DFT results

Sc2Si4O11 (P-1), -0.8% axial strain in the [100] direction
functional: evGW@r2SCAN
computed minimum direct band gap: 8.287 eV

AuCu3Sn4 (P-3m1), +0.5% axial strain in the [11-20] direction
functional: PBEsol
density of states within about 0.2 eV of the Fermi energy: 0.325 states/eV per atom
strain-induced change in total energy: 0.059 meV atom⁻¹
σ_uniaxial (tensile > 0): 0.262 GPa